DFT results

crystal & symmetry & case & functional & result \\
\hline
La$_3$Rh$_2$In$_3$ & C2/m & (010) surface plane, 9.6 Å thick & r2SCAN & density of states within about 0.2 eV of the Fermi level 0.761 states/eV per atom \\
YSc$_2$Cu & Cmcm & (110) surface plane, 12.7 Å thick & r2SCAN & mean distance to the nearest neighbour 2.650 Å; distance between the film's outermost nuclei 11.55 Å; shortest distance between two atoms 2.581 Å \\